Calculated properties

r2SCAN run on stishovite (SiO2), Cd atom occupying a Si lattice site (CdSi), 1 out of 16 finished: lattice constant a = 4.244 Å, lattice constant c = 2.701 Å, mean distance from the doped site to its 6 nearest neighbours = 2.038 Å, change in volume per atom = 4.090 %
r2SCAN run on Cu4Zn8Sn [C2/m] finished: lattice constant a = 9.991 Å, lattice constant b = 8.621 Å, lattice constant c = 5.017 Å